First-principles data

Within RPBE on rescaled r²SCAN geometries, a freestanding 1.55 nm thick membrane with (111) surface orientation, made of cubic NiSi2 (Fm-3m) (15 atomic layers, both faces Si-terminated and cut 0.78 Å above the next Ni layer, 300 K, current along [10-1]) (remark: not checked against measurements) is found to have a conductivity ratio σ/σ_bulk assuming equal, constant relaxation times of 0.788.

As_Ga in 3C-GaP (charge -1, spin 1/2, about C3v symmetry, nucleus: P with 3 Ga at 2.33 to 2.35 Å and 1 As at 2.42 Å, 2.42 Å from the atom with the most spin, mean of 3 alike) was studied in HSE (remark: the isotropic part lacks core polarization), where its weakest principal phosphorus-31 hyperfine coupling equals 67.9 MHz, its ³¹P principal hyperfine coupling constant (intermediate in magnitude) equals 68.8 MHz and its ³¹P principal hyperfine coupling constant (largest in magnitude) equals 193 MHz.

Within DFT-LDA, Y,Cl-codoped monoclinic ZrO2 (P21/c) with Y on 3.12% of cation sites and Cl on 1.56% of anion sites (stress-free, one quasi-random Zr31YO63Cl cell) (remark: not checked against measurements) is found to have a calculated energy gap (counting any defect levels) of 3.64 eV.

Within HSE, a regular Si-Si bond near the interface of SiO2 on Si(001) (model 3) (1.5 Å into the Si from interface 1, at a site bonded to 1 O + 3 Si) (remark: one site in one model) is found to have a shortest distance across the site, Si-Si (charge state +2) of 3.06 Å.

Within r²SCAN+rVV10, a 2-atom Au cluster on monolayer 1T-SnS2 (lowest flat-lying form) is found to have a minimum intra-cluster Au-Au bond length of 2.57 angstrom, a shortest distance to a surface S atom of 2.47 angstrom, a total Bader charge of the cluster of 0.05 e, a net Hirshfeld spin moment of the cluster of 0.0 μB and an adhesion energy relative to the free cluster frozen in its supported geometry (positive = bound) of 1.49 eV.

Within HSE, V_Si near the interface of Al2O3 on the 4H polytype of SiC, (0001) face (0.8 Å into the 4H-SiC from interface 1, the Si face, (0001), of 4H-SiC against Al2O3, at a site bonded to 3 C + 1 O) (remark: one site in one model; the defect moves or rebonds away from this site; this method missed its lab check) is found to have a Fermi-contact term A_iso for Si-29, atom of highest spin density, q = +1 of -646.5 MHz.

Within harmonic transition-state theory on r²SCAN+rVV10//rev-vdW-DF2, the reaction CH2NN* → CH2* + N2* on Pt(111) (remark: the same calculation in rev-vdW-DF2 missed its lab check on barriers) is found to have a log10 of the rate constant of the forward reaction in s⁻¹ at 200 °C of 9.6, a log10 of the rate constant of the forward reaction in s⁻¹ at 300 °C of 10.3, a log10 of the rate constant of the forward reaction in s⁻¹ at 400 °C of 10.8 and a log10(k_rev/s⁻¹) at 300 °C, per site at unit coverages of 0.2.

Within r²SCAN+rVV10//rev-vdW-DF2, the reaction Ni(iPr-dad)2* → Ni(iPr-dad)* + iPr-dad* on Ni/Si-terminated NiSi(111) precovered with 1.3 N(CH3)2 per nm² (1.54 nm² cell, iPr-dad: 1,4-diisopropyl-1,4-diazabutadiene) (remark: the same calculation in rev-vdW-DF2 missed its lab check on clean surfaces' barriers; the barrier may be too high, as the path starts above the reactants' lowest state; the clean surface's value is doubtful; DFT didn't follow the whole path) is found to have a ΔEa,app (covered − clean), with gas-phase reference states of 0.45 eV.